Computed values

formula; system; functional; remark; initial-state ΔE_B(Al 2p), defective minus perfect crystal, for a single atom 2.6 Å from the defect centre (lower signed value of 2 site types there) [eV]; initial-state Al 2p core-level binding energy shift relative to the pristine crystal, averaged over 2 atoms at 2.6 Å from the defect center (higher value of 2 inequivalent site types at that distance) [eV]; Al 2p XPS binding energy shift from the pristine host (initial-state approximation, one atom 3.4 Å away from the defect center) [eV]; Al 2p XPS binding energy shift from the pristine host (initial-state approximation, one atom 3.5 Å away from the defect center) [eV]; mean initial-state Al 2p binding energy shift of 3 atoms at 4.0 Å from the defect centre, relative to the pristine crystal [eV]; Al 2p XPS binding energy shift from the pristine host (initial-state approximation, one atom 4.1 Å away from the defect center) [eV]
AlN (aluminium nitride); B_Al-Mg_Al associate, q = -1; r²SCAN; such values missed their lab check, which had only other elements; -0.54; -0.46; -0.32; -0.62; -0.30; -0.60